Simulation summary

Crystal  Space group  System  Functional  Result
InGaN2  P3m1  +2.4% biaxial strain in the (0001) plane, other dimensions held  PBEsol  energy relative to the unstrained structure 15.74 meV per atom; mean in-plane stress σ∥ (positive = tensile) 7.642 GPa
ordered AlP0.5As0.5  P3m1  +2.4% shear, axes [1-100] and [0001]  MACE-MPA-0 (machine-learned potential)  energy relative to the unstrained structure 1.205 meV per atom; shear stress component 0.727 GPa